DFT results

## Co2AsO3Cl (space group Ama2)
a study of an altermagnet's splitting in HSE06 (with r2SCAN+U's k-mesh correction) results
mean altermagnetic splitting in HSE06: 0.035 eV

## La1 Se2 Tl1 (space group R-3m)
r2SCAN+rVV10 results
density: 6.57 g/cm³
energy above competing phases: -4 meV/atom
cohesive energy: 4.64 eV/atom